tetragonal PdSiSn$_{2}$Sr in I4mm; r2SCAN; states at the Fermi level: 0.30 per eV per atom
tetragonal AgAuSr$_{4}$ in P4/mmm; r2SCAN; states at the Fermi level: 0.82 per eV per atom
orthorhombic AuCa$_{2}$Pt$_{2}$ in Immm; r2SCAN; states at the Fermi level: 0.33 per eV per atom
tetragonal NiPPd in P4/nmm; r2SCAN; states at the Fermi level: 0.61 per eV per atom
orthorhombic PSn$_{5}$Te$_{4}$ in Imm2; r2SCAN+rVV10; states at the Fermi level: 0.37 per eV per atom
tetragonal AsBiCa$_{4}$N in I4mm; r2SCAN+rVV10; states at the Fermi level: 0.41 per eV per atom
rhombohedral Ga$_{2}$Sb$_{2}$Sr in R-3m; r2SCAN+rVV10; states at the Fermi level: 0.017 per eV per atom
orthorhombic CuPd$_{6}$Ti$_{5}$ in Immm; r2SCAN; states at the Fermi level: 0.74 per eV per atom
La12Fe6Ge in Im-3; r2SCAN; states at the Fermi level: 1.00 per eV per atom
Ag3Pd3IrO8 in C2/m; r2SCAN; states at the Fermi level: 0.21 per eV per atom
tetragonal CuScZr$_{2}$ in P4mm; r2SCAN; states at the Fermi level: 0.77 per eV per atom
monoclinic ScTe$_{4}$Zr in P2/m; r2SCAN+rVV10; states at the Fermi level: 0.36 per eV per atom
rhombohedral CuNi$_{2}$Sr in R3m; r2SCAN; states at the Fermi level: 0.54 per eV per atom
Y2AuAl8 in P4/mmm; r2SCAN; states at the Fermi level: 0.36 per eV per atom
Hf2ZrB6 in P6/mmm; r2SCAN; states at the Fermi level: 0.090 per eV per atom
tetragonal La$_{2}$Pd$_{3}$Sb$_{4}$Zn in P-4m2; r2SCAN; states at the Fermi level: 0.27 per eV per atom
tetragonal CuPd$_{2}$Pt$_{9}$ in P4/mmm; r2SCAN; states at the Fermi level: 1.43 per eV per atom
tetragonal HfPtSr in P4/nmm; r2SCAN; states at the Fermi level: 0.76 per eV per atom
V6NiRh5 in Immm; r2SCAN; states at the Fermi level: 0.75 per eV per atom
cubic GaGeIr in F-43m; r2SCAN; states at the Fermi level: 0.55 per eV per atom
CoNi2 in Pnma; r2SCAN; states at the Fermi level: 0.65 per eV per atom
cubic CuMgPdRh in F-43m; r2SCAN; states at the Fermi level: 0.80 per eV per atom
orthorhombic Ca$_{4}$Pd$_{3}$Zn in Pmm2; r2SCAN; states at the Fermi level: 0.48 per eV per atom
monoclinic Ni$_{4}$Sn$_{2}$Y$_{3}$ in C2/m; r2SCAN; states at the Fermi level: 0.54 per eV per atom
hexagonal FeNb$_{2}$V$_{3}$ in P6$_{3}$/mmc; r2SCAN; states at the Fermi level: 0.74 per eV per atom
tetragonal Cu$_{2}$MnPt in P4/mmm; r2SCAN; states at the Fermi level: 0.21 per eV per atom
rhombohedral AsPt$_{2}$Te in R3m; r2SCAN+rVV10; states at the Fermi level: 0.38 per eV per atom
monoclinic BTa$_{4}$Te$_{5}$ in C2/m; r2SCAN; states at the Fermi level: 0.27 per eV per atom
MgTiRhZn in P4mm; r2SCAN; states at the Fermi level: 0.54 per eV per atom
Nb12Sn3As in Pmmm; r2SCAN; states at the Fermi level: 1.20 per eV per atom
orthorhombic CrSiTa in Pnma; r2SCAN; states at the Fermi level: 0.22 per eV per atom
tetragonal AlHfY in P4/nmm; r2SCAN; states at the Fermi level: 0.84 per eV per atom